D022 VAl3 (I4/mmm), neutral N interstitial, 36-atom cell | AM05 | average DOS within approximately ±0.4 eV of the Fermi level 0.370 states/eV per atom
GeC3Si6 (Cm) | DFT-PBEsol | average DOS within approximately ±0.4 eV of the Fermi level 0.131 states/eV per atom
InGa$_2$Al$_3$Te$_6$, atomically thin sheet | DFT-PBEsol | calculated maximum gap around the Fermi energy 1.722 eV | calculated ε(lowest unoccupied) − ε(highest occupied) 1.722 eV
full-Heusler CrCo$_2$Si | DFT-PBEsol (remark: doubtful: the average over energy may be far from the value at the Fermi level itself, and can even change the other way) | spin polarization ratio near the Fermi energy 95.73 %
ScAl3N4 (P-43m) | PET-OMat-S (machine-learned potential) | atomic volume 11.6 Å³/atom
L10 CoNi(110) surface (No. 123), 6.9 Å slab | EAM (force field) | surface energy γ 2.76 J/m^2
Pd$_3$CuSn$_4$(10$\bar{1}$0) surface (No. 164), 7.1 Å slab | optB88-vdW | WF 4.13 eV
LaO (Fm-3m), (110) surface, 9.0 Å film | DFT-PBEsol | WF 2.57 eV
Ga$_2$AlAs$_3$(11$\bar{2}$0) surface (No. 156), 6.0 Å slab | DFT-PBEsol | IP 5.15 eV
tetragonal SrHfO$_3$ (No. 140), point defect Ba$_\text{Sr}$, substitution level 1/8 | DFT (r2SCAN) | substitution energy E$_{sub}$ 0.11 eV
FeNbSe4 (Cm), sheet, 3 layers | PBE+D3(BJ) (remark: doubtful) | WF 4.74 eV
hexagonal LiZnSb (P63mc), (10-10) surface, 3.9 Å film | DFT-PBE | surface energy γ 0.63 J/m^2